Q: What does BEEF-vdW give for Mn6Ca3SI17 (space group Cm, monoclinic)?
A: The largest on-site spin moment is 4.387 μB.

Task: estimate the DFT-LDA result for a TlCsF2(001) slab (space group C2/m, monoclinic) (slab thickness = 10.8 Å).
Answer: ionization potential 5.6 eV

Task: estimate the hybrid DFT (HSE06) result for a neutral vacant zinc site in ZnHgSTe (space group I212121, orthorhombic) (supercell size: 32 atoms, reference: pure elements).
Answer: energy of formation 2.5 eV

Q: What does DFT (r2SCAN) give for the (10-10) surface of Sn3BiTe4 (space group R-3m) (6.6 Å film)?
A: The mean distance to the closest neighbouring atom is 2.970 Å, the film thickness t from the outermost nuclear positions is 7.592 Å and the minimum atomic pair distance r_min is 2.792 Å.

Task: estimate the DFT (r2SCAN) result for GaCoRuTa (space group F-43m, cubic).
Answer: formation energy per atom -0.4 eV/atom

Task: estimate the HISS result for a boron dopant on a nitrogen site (next to 6 Nb) in MoNb3N4 (space group P-6m2, hexagonal) (1 out of 16).
Answer: D(E) averaged from about 0.4 eV below to about 0.4 eV above E_F 0.229 states/eV per atom

Q: What does DFT (r2SCAN) give for a Nb2ScO6(001) slab (space group P21/c, monoclinic) (slab thickness = 11.3 Å)?
A: The mean distance to the closest neighbouring atom is 1.929 Å, the film thickness t from the outermost nuclear positions is 10.94 Å and the minimum atomic pair distance r_min is 1.809 Å.

Q: What does r²SCAN+rVV10 give for Pd3Mo (space group I4/mmm, tetragonal)?
A: The D(E) averaged from about 0.2 eV below to about 0.2 eV above E_F is 0.710 states/eV per atom and the average band velocity magnitude at E_F is 3.992 10⁵ m/s.

Q: What does optB86b-vdW give for a sheet of MgPSe3 (space group R-3, rhombohedral) (3 monolayers)?
A: The ionization potential is 6.1 eV.

Task: estimate the r²SCAN+D3(BJ)-ATM result for a neutral vacant nitrogen site (site 1 of 4) in NbTi5C2N4 (space group P3m1, trigonal) (48-atom supercell).
Answer: D(E) averaged from about 0.4 eV below to about 0.4 eV above E_F 0.337 states/eV per atom

Task: estimate the hybrid DFT (HSE06) result for YbCs2Br4 (space group I4/mmm, tetragonal).
Answer: average volume per atom 42 Å3/atom

Q: What does DFT (PBEsol) give for the (110) surface of V3Ag2 (space group I4/mmm) (4.2 Å film)?
A: The WF is 4.5 eV.

Q: What does DFT (r2SCAN) give for a cadmium dopant on a germanium site (site 1 of 2) in GeS2 (space group Fdd2, orthorhombic) (1 out of 12)?
A: The average bond length at the dopant site (4 nearest neighbors) is 2.591 Å and the relative change in volume per atom is 3.179 %.

Task: estimate the HSEsol result for a Sc2Te3(11-20) slab (space group R-3, rhombohedral) (slab thickness = 14.1 Å).
Answer: calculated bandgap energy 1.2 eV

Q: What does hybrid DFT (HSE06) give for an iron dopant on a palladium site (site 2 of 2) in AlPd2 (space group Pnma, orthorhombic) (1 out of 16)?
A: The substitutional energy is 1.2 eV.

Q: What does DFT (r2SCAN) give for Lu substituting for Sn in Ti3Sn (space group Pm-3m) (1 in 8)?
A: The D(E) averaged from about 0.4 eV below to about 0.4 eV above E_F is 1.307 states/eV per atom.

Q: What does DFT (r2SCAN) give for the (001) surface of Ca2GeS4 (space group Fddd) (7.5 Å film)?
A: The surface energy γ is 0.4 J/m².

Task: estimate the hybrid DFT (HSE06) result for a hexagonal YH3O3(0001) slab (space group P63/m, hexagonal) (slab thickness = 5.2 Å).
Answer: EA 1.2 eV

Q: What does r²SCAN+SOC give for neutral gallium on the antimony site in GaIn2AsSb2 (space group I-4m2, tetragonal) (supercell size: 30 atoms, reference: pure elements) (remark: doubtful: it includes the strain energy of another functional's geometry)?
A: The energy of formation is 1.4 eV.

Task: estimate the PET-OMat-S (machine-learned potential) result for an arsenic dopant on a selenium site in ordered SrSe0.8Te0.2 (space group I4/m, tetragonal) (1 out of 16).
Answer: substitutional energy 2.4 eV

Q: What does hybrid DFT (HSE06) give for Cu4Na3KS4 (space group C2/m, monoclinic)?
A: The formation energy per atom is -0.8 eV/atom.

Task: estimate the SG4 result for a neutral La vacancy (next to 2 Al, 6 Ga and 4 La) in La3Ga3Al (space group P-1) (28-atom cell, from the pure elements) (remark: doubtful: it includes the strain energy of another functional's geometry).
Answer: energy of formation 2.9 eV

Task: estimate the hybrid DFT (HSE06) result for a neutral selenium interstitial in ordered MgSe0.5Te0.5 (space group R3m, rhombohedral) (52-atom supercell).
Answer: calculated maximum gap around the Fermi energy 2.716 eV and calculated energy of the lowest unoccupied state relative to the highest occupied state 2.716 eV

Q: What does DFT (PBEsol) give for an Ag2GeTe3(110) slab (space group Cmc21, orthorhombic) (slab thickness = 19.8 Å)?
A: The ionization potential is 4.8 eV.